DFT results

## MoPd5Au2 in I4/mmm
r²SCAN results
field gradient Vzz (Au): 1.96 ×10²¹ V/m²
field gradient's asymmetry (Au): 0.16

## Ti3V3Pt2 in R32, No. 155
r²SCAN results
field gradient Vzz (Pt): 0.77 ×10²¹ V/m²
field gradient's asymmetry (Pt): 0.64

## Li4CrOsO6 in C2, No. 5
r2SCAN+U results
field gradient Vzz (Os): -2.19 ×10²¹ V/m²
field gradient's asymmetry (Os): 0.70

## double perovskite LiSm2OsO6
r²SCAN results
field gradient Vzz (Os): 3.68 ×10²¹ V/m²
field gradient's asymmetry (Os): 0.71

## YPt in Cmcm
r²SCAN results
field gradient Vzz (Pt): -14.6 ×10²¹ V/m²
field gradient's asymmetry (Pt): 0.99

## Li2HfZrIr2Ge2 in P-4m2, No. 115
r²SCAN results
field gradient Vzz (Ir): -0.163 ×10²¹ V/m²
field gradient's asymmetry (Ir): 0.68
quadrupole coupling size (Ir): 3.21 MHz
highest NQR line (Ir): 1.72 MHz

## Mg2HgZnSe4 in I-42m, No. 121
r2SCAN+rVV10 results
field gradient Vzz (Hg): 4.07 ×10²¹ V/m²
field gradient's asymmetry (Hg): 0.00

## La2Rh4PtSn3 in P-4m2, No. 115
r²SCAN results
field gradient Vzz (Pt): -3.89 ×10²¹ V/m²
field gradient's asymmetry (Pt): 0.00

## Hf3NiRhAuAl3 in P-6, No. 174
r²SCAN results
field gradient Vzz (Au): 21.8 ×10²¹ V/m²
field gradient's asymmetry (Au): 0.00

## TlIrCl6 in R-3m, No. 166
r2SCAN+rVV10 results
field gradient Vzz (Ir): 15.7 ×10²¹ V/m²
field gradient's asymmetry (Ir): 0.00
quadrupole coupling size (Ir): 310 MHz
highest NQR line (Ir): 155 MHz

## La4Ir2Ge in I-42d, No. 122
r²SCAN results
field gradient Vzz (Ir): -31.2 ×10²¹ V/m²
field gradient's asymmetry (Ir): 0.23

## Ni5PtTe12 in C2/m
r2SCAN+rVV10 results
field gradient Vzz (Pt): 6.77 ×10²¹ V/m²
field gradient's asymmetry (Pt): 0.03